{"compound": "Ir1 Li1 Sn1 Ti1", "space_group": "No. 216", "method": "PBEsol+DMFT", "long-time d-shell moment in the paramagnet (maximum over sites) [Bohr magnetons]": 0.000, "largest instantaneous d-electron local moment [Bohr magnetons]": 1.605}
{"compound": "Al1 Ge1 Se1", "space_group": "No. 166", "method": "r2SCAN0", "calculated band gap Eg [eV]": 2.35}
{"compound": "ilmenite-type NiTiO₃", "system": "-0.5% uniaxial strain along [0001]", "measured": "unstrained NiTiO3 (trigonal, R-3): ordered moment 2.2 μB (for Ni, 4.2 K)", "method": "DFT-HSE06", "remark": "not the ground state", "largest single-site spin moment (m_max) [Bohr magnetons]": 1.739, "strain energy [meV atom⁻¹]": 0.186, "longitudinal stress in uniaxial tension (+) or compression (−) [GPa]": -1.188}
{"compound": "Al1 Cd1 Ga1 Se3 Te1", "space_group": "No. 1", "method": "DFT-r2SCAN", "CBM effective mass [m_0]": 0.19}
{"compound": "TaNb3AsBi3", "space_group": "Pmm2", "system": "-2.4% uniaxial strain along [010]", "method": "DFT-PBEsol", "remark": "without LO-TO splitting", "highest-frequency Γ mode without LO–TO splitting [cm-1]": 237}
{"compound": "ω-Fe", "space_group": "No. 191", "measured": "Fe (fcc, Fm-3m): ordered moment 0.7 μB (for Fe, metastable fcc phase)", "method": "DFT-PBEsol", "remark": "doubtful", "electronic DOS in a window of about ±0.2 eV centered on the Fermi energy [states/eV per atom]": 1.085, "mean magnitude of the group velocity on the Fermi surface [10⁵ m/s]": 2.893, "spin polarisation near the Fermi level [%]": 29.48, "largest single-site spin moment (m_max) [Bohr magnetons]": 1.299}
{"compound": "BaGa", "space_group": "R-3m", "system": "+3% uniaxial strain along [11-20]", "method": "DFT-r2SCAN", "cell length c [angstrom]": 27.54, "ρ [g/cm3]": 4.263, "mean nearest-neighbour (NN) spacing [angstrom]": 3.008, "minimum first-shell coordination distance d_min of Ba [angstrom]": 3.460, "maximum first-shell bond length around barium [angstrom]": 3.561, "average transverse strain [%]": -0.339}
{"compound": "Cd3 Mg1 S2 Te2", "space_group": "No. 156", "method": "DFT (LDA)", "average volume per atom [Å³/atom]": 28.5}
{"compound": "Ag1 Ba1 S1 Te2 Y1", "space_group": "No. 63", "method": "DFT-PBEsol", "E_f [eV/atom]": -1.42}
{"compound": "scheelite-type CaMoO₄", "system": "-2% biaxial strain in the (001) plane", "measured": "unstrained CaMoO4 (powellite, I41/a): refractive index 2, size of the birefringence 0.011 (at 589 nm)", "method": "DFT-PBEsol", "lowest zone-center optical phonon frequency (negative if imaginary) [cm-1]": 94.53, "ε∞ (isotropic average)": 4.141, "n∞ (orientational average)": 2.035, "linear birefringence (e-ray index minus o-ray index)": 0.022}
{"compound": "Ge3 O2 Se4", "space_group": "No. 1", "system": "-2.4% biaxial strain in the (010) plane", "method": "DFT-r2SCAN", "average volume per atom [Å³/atom]": 22.6}
{"compound": "Fe3 O5 Sr2", "space_group": "No. 65", "method": "r2SCAN+rVV10", "net magnetization [μB per atom]": 1.13}
{"compound": "rutile VO2", "space_group": "P42/mnm", "method": "SCAN+rVV10", "electronic DOS in a window of about ±0.2 eV centered on the Fermi energy [states/eV per atom]": 0.442, "spin polarisation near the Fermi level [%]": 100, "largest single-site spin moment (m_max) [Bohr magnetons]": 1.113}
{"compound": "S6 Sn1 Ti1 Zr1", "space_group": "No. 156", "system": "+2% uniaxial strain along [11-20]", "method": "HSE06+D3(BJ)", "lowest zone-center optical phonon frequency (negative if imaginary) [cm-1]": 29.61}
{"compound": "B2 Se6 Sn1 Ti1", "space_group": "No. 148", "method": "SOGGA", "elastic constant C44 [GPa]": 21.49, "νH": 0.307, "longitudinal wave velocity of the polycrystalline aggregate [km/s]": 3.997, "S-wave velocity of the polycrystalline material [km/s]": 2.110, "elastic Debye temperature θD [K]": 249.3}
{"compound": "Ag1 Au1 Cu2 Sn2", "space_group": "No. 107", "method": "DFT-PBEsol", "elastic constant C33 [GPa]": 181.4, "elastic constant C44 [GPa]": 20.24, "νH": 0.370, "longitudinal wave velocity of the polycrystalline aggregate [km/s]": 3.640, "S-wave velocity of the polycrystalline material [km/s]": 1.652, "elastic Debye temperature θD [K]": 212.5}